Within r²SCAN, Fe4O5 (Cmcm) is found to have a shear modulus of 76.9 GPa and a Young's modulus of 205 GPa. Within r²SCAN, Mn$_3$Ni$_5$ (Cmmm) is found to have a shear modulus of 95 GPa and a Young's modulus of 241 GPa. Within r2SCAN+U+rVV10, Cr3MoO6 (R3) is found to have a shear modulus of 102 GPa and a Young's modulus of 267 GPa. SrRh2H7 (Cmmm) was studied in r²SCAN, where its shear modulus equals 43 GPa and its Young's modulus equals 112 GPa.